{"compound": "cubic La4PdIn", "space_group": "F-43m, #216", "method": "DFT-r2SCAN", "V_zz(Pd) [×10²¹ V/m²]": 13.5, "palladium electric field gradient (EFG) asymmetry parameter": 0.00, "Pd quadrupolar coupling magnitude [MHz]": 216, "highest-frequency Pd NQR line [MHz]": 64.7, "V_zz(In) [×10²¹ V/m²]": 7.90, "indium electric field gradient (EFG) asymmetry parameter": 0.00}
{"compound": "hexagonal Y3Pd3Ag2", "space_group": "P63/mcm, #193", "method": "DFT-r2SCAN", "V_zz(Y) [×10²¹ V/m²]": -4.44, "yttrium electric field gradient (EFG) asymmetry parameter": 0.55, "V_zz(Pd) [×10²¹ V/m²]": -7.13, "palladium electric field gradient (EFG) asymmetry parameter": 0.28, "Pd quadrupolar coupling magnitude [MHz]": 114, "highest-frequency Pd NQR line [MHz]": 33.6}
{"compound": "hexagonal Na3Pd3Cd2", "space_group": "P-62m, #189", "method": "DFT-r2SCAN", "V_zz(Na) [×10²¹ V/m²]": -1.42, "sodium electric field gradient (EFG) asymmetry parameter": 0.68, "Na quadrupolar coupling magnitude [MHz]": 3.57, "highest-frequency Na NQR line [MHz]": 1.92, "V_zz(Pd) [×10²¹ V/m²]": -7.44, "palladium electric field gradient (EFG) asymmetry parameter": 0.49}
{"compound": "rhombohedral Ti2Zn17", "space_group": "R-3m, #166", "method": "DFT-r2SCAN", "V_zz(Ti) [×10²¹ V/m²]": 1.30, "titanium electric field gradient (EFG) asymmetry parameter": 0.00, "Ti quadrupolar coupling magnitude [MHz]": 7.75, "highest-frequency Ti NQR line [MHz]": 1.66}